Simulation summary

tetragonal hafnium zirconium oxide (Hf3ZrO8) (P-4m2) by mBJ → orientationally averaged effective hole mass (harmonic average) 1.512 mₑ
hexagonal Ag2O (P-3m1), +3% biaxial strain in the (0001) plane by LDA → electronic DOS in a window of about ±0.2 eV centered on the Fermi energy 0.566 states/eV per atom, average band velocity magnitude at EF 4.274 10⁵ m/s, strain energy 5.897 meV atom⁻¹, mean biaxial stress (tension positive) 2.308 GPa
cubic boron antimonide (F-43m) by PBE → static εr 12.0
TiSnSe4, sheet, +4.8% biaxial strain in its plane by LDA → strain energy 41.43 meV atom⁻¹, average in-plane stress (tensile positive) 3.154 N/m